{"compound": "Mo2WO9", "space_group": "Cmmm, No. 65", "method": "MACE-MPA-0 (machine-learned potential)", "remark": "doubtful: the cell and its end members may not have kept one structure", "energy of mixing from WO3 and MoO3 in the P6/mmm structure [meV/atom]": -1.956}